Cu2HfTe3 (copper hafnium telluride) in C2/m, electron transport; r2SCAN + SOC (remark: The undoped crystal's own electrons and holes change the coefficient by 10 μV/K or more up to 10¹⁹ per cm³ at 300 K, up to 10²⁰ at 600 K and up to 10²⁰ at 900 K, and the second set's often at heavier doping and lower temperature too. Those values, of which some even have their sign reversed, hang on the gap, and on giving electrons and holes the same relaxation time. r2SCAN usually makes a gap too narrow. HSE06 gives these bands a gap of 0.41 eV); Seebeck coefficient at 600 K (doping 1e+18 per cm³) 6 μV/K; Seebeck coefficient at 600 K (doping 1e+19 per cm³) -58 μV/K; Seebeck coefficient at 600 K (doping 1e+20 per cm³) -186 μV/K; Seebeck coefficient at 600 K (doping 1e+21 per cm³) -44 μV/K
PrRhGe3 (praseodymium rhodium germanide) in I4mm, electron transport; hybrid DFT (HSE06); Seebeck coefficient at 600 K (doping 1e+18 per cm³) 0 μV/K; Seebeck coefficient at 600 K (doping 1e+19 per cm³) 0 μV/K; Seebeck coefficient at 600 K (doping 1e+20 per cm³) 0 μV/K; Seebeck coefficient at 600 K (doping 1e+21 per cm³) 0 μV/K
rubidium lanthanum tungstate in C2/m, electron transport; r2SCAN + SOC (remark: The electrons are so heavy that they may hop rather than move in bands, which the calculation assumes); Seebeck coefficient at 600 K (doping 1e+18 per cm³) -763 μV/K; Seebeck coefficient at 600 K (doping 1e+19 per cm³) -565 μV/K; Seebeck coefficient at 600 K (doping 1e+20 per cm³) -366 μV/K; Seebeck coefficient at 600 K (doping 1e+21 per cm³) -163 μV/K
BaCa2In6O12 in P-6, electrons; r2SCAN + SOC; Seebeck coefficient at 600 K (doping 1e+18 per cm³) -419 μV/K; Seebeck coefficient at 600 K (doping 1e+19 per cm³) -227 μV/K; Seebeck coefficient at 600 K (doping 1e+20 per cm³) -78 μV/K
Ag2CdZn3Ga2S8 in P1, electrons; r2SCAN + SOC; Seebeck coefficient at 600 K (doping 1e+18 per cm³) -372 μV/K; Seebeck coefficient at 600 K (doping 1e+19 per cm³) -186 μV/K; Seebeck coefficient at 600 K (doping 1e+20 per cm³) -59 μV/K
YPSe3S in P-1, electron transport; HSE06 + SOC; Seebeck coefficient at 600 K (doping 1e+18 per cm³) -629 μV/K; Seebeck coefficient at 600 K (doping 1e+19 per cm³) -431 μV/K; Seebeck coefficient at 600 K (doping 1e+20 per cm³) -238 μV/K; Seebeck coefficient at 600 K (doping 1e+21 per cm³) -82 μV/K
Ba2TbSbO6 in Fm-3m, p-type carriers; r2SCAN + SOC; Seebeck coefficient at 600 K (doping 1e+18 per cm³) 818 μV/K; Seebeck coefficient at 600 K (doping 1e+19 per cm³) 620 μV/K; Seebeck coefficient at 600 K (doping 1e+20 per cm³) 422 μV/K; Seebeck coefficient at 600 K (doping 1e+21 per cm³) 224 μV/K
Ba3Rh(CN)3 in P63/m, electrons; HSE06 + SOC; Seebeck coefficient at 600 K (doping 1e+18 per cm³) -552 μV/K; Seebeck coefficient at 600 K (doping 1e+19 per cm³) -355 μV/K; Seebeck coefficient at 600 K (doping 1e+20 per cm³) -170 μV/K; Seebeck coefficient at 600 K (doping 1e+21 per cm³) -45 μV/K
silver hexafluorosilicate in C2/m, p-type carriers; HSE06 + SOC (remark: The holes are so heavy that they may hop rather than move in bands, which the calculation assumes); Seebeck coefficient at 600 K (doping 1e+18 per cm³) 904 μV/K; Seebeck coefficient at 600 K (doping 1e+19 per cm³) 705 μV/K; Seebeck coefficient at 600 K (doping 1e+20 per cm³) 507 μV/K; Seebeck coefficient at 600 K (doping 1e+21 per cm³) 310 μV/K
Ge2Sb2Te5 in Cm, electrons; HSE06 + SOC; Seebeck coefficient at 600 K (doping 1e+18 per cm³) -37 μV/K; Seebeck coefficient at 600 K (doping 1e+19 per cm³) -45 μV/K; Seebeck coefficient at 600 K (doping 1e+20 per cm³) -88 μV/K; Seebeck coefficient at 600 K (doping 1e+21 per cm³) -36 μV/K
calcium nitride fluoride in Fd-3m, p-type carriers; r2SCAN + SOC (remark: The holes are so heavy that they may hop rather than move in bands, which the calculation assumes); Seebeck coefficient at 600 K (doping 1e+18 per cm³) 908 μV/K; Seebeck coefficient at 600 K (doping 1e+19 per cm³) 710 μV/K; Seebeck coefficient at 600 K (doping 1e+20 per cm³) 512 μV/K; Seebeck coefficient at 600 K (doping 1e+21 per cm³) 313 μV/K
AlGeTe in R-3m, electron transport; r2SCAN + SOC (remark: The undoped crystal's own electrons and holes change the coefficient by 10 μV/K or more up to 10¹⁸ per cm³ at 900 K, and the second set's often at heavier doping and lower temperature too. Those values hang on the gap, and on giving electrons and holes the same relaxation time. r2SCAN usually makes a gap too narrow. HSE06 gives these bands a gap of 1.20 eV); Seebeck coefficient at 600 K (doping 1e+18 per cm³) -416 μV/K; Seebeck coefficient at 600 K (doping 1e+19 per cm³) -248 μV/K; Seebeck coefficient at 600 K (doping 1e+20 per cm³) -147 μV/K; Seebeck coefficient at 600 K (doping 1e+21 per cm³) -69 μV/K
B1 cadmium sulfide, electron transport; r2SCAN + SOC (remark: The undoped crystal's own electrons and holes change the coefficient by 10 μV/K or more up to 10¹⁸ per cm³ at 600 K and up to 10¹⁹ at 900 K, and the second set's often at heavier doping and lower temperature too. Those values hang on the gap, and on giving electrons and holes the same relaxation time. r2SCAN usually makes a gap too narrow. HSE06 gives these bands a gap of 1.23 eV); Seebeck coefficient at 600 K (doping 1e+18 per cm³) -480 μV/K; Seebeck coefficient at 600 K (doping 1e+19 per cm³) -300 μV/K; Seebeck coefficient at 600 K (doping 1e+20 per cm³) -126 μV/K
AgSc(SO4)2 in C2/m, electron transport; r2SCAN + SOC; Seebeck coefficient at 600 K (doping 1e+18 per cm³) -752 μV/K; Seebeck coefficient at 600 K (doping 1e+19 per cm³) -554 μV/K; Seebeck coefficient at 600 K (doping 1e+20 per cm³) -356 μV/K; Seebeck coefficient at 600 K (doping 1e+21 per cm³) -165 μV/K
C2H3CuN4S in P2_1/c, electron transport; r2SCAN + SOC (remark: The electrons are so heavy that they may hop rather than move in bands, which the calculation assumes); Seebeck coefficient at 600 K (doping 1e+18 per cm³) -808 μV/K; Seebeck coefficient at 600 K (doping 1e+19 per cm³) -610 μV/K; Seebeck coefficient at 600 K (doping 1e+20 per cm³) -411 μV/K; Seebeck coefficient at 600 K (doping 1e+21 per cm³) -210 μV/K
Ag2HgSnSe2S2 in C2, p-type carriers; r2SCAN + SOC (remark: The undoped crystal's own electrons and holes change the coefficient by 10 μV/K or more up to 10¹⁸ per cm³ at 300 K, up to 10¹⁹ at 600 K and up to 10²⁰ at 900 K, and the second set's often at heavier doping and lower temperature too. Those values, of which some even have their sign reversed, hang on the gap, and on giving electrons and holes the same relaxation time. r2SCAN usually makes a gap too narrow. HSE06 gives these bands a gap of 0.74 eV); Seebeck coefficient at 600 K (doping 1e+18 per cm³) -104 μV/K; Seebeck coefficient at 600 K (doping 1e+19 per cm³) 258 μV/K; Seebeck coefficient at 600 K (doping 1e+20 per cm³) 287 μV/K; Seebeck coefficient at 600 K (doping 1e+21 per cm³) 131 μV/K